First-principles data

When tetragonal Cd2SiS4 in I-4, #82 (temperature: 300) is calculated with Boltzmann equation in r2SCAN, the average lattice thermal conductivity at room temperature from the Boltzmann transport equation with r2SCAN is 4.61 W m⁻¹ K⁻¹, the smallest principal value of the lattice thermal conductivity tensor at room temperature from the Boltzmann transport equation with r²SCAN is 3.67 W m⁻¹ K⁻¹, the lattice thermal conductivity anisotropy ratio κ_max/κ_min at room temperature (BTE, r2SCAN) is 1.39, the average frequency-normalised phonon linewidth at room temperature (Boltzmann transport, r2SCAN) is 1.85 % and the Wigner coherence term as a fraction of the total lattice thermal conductivity at room temperature (r2SCAN, Boltzmann transport) is 1.54 %.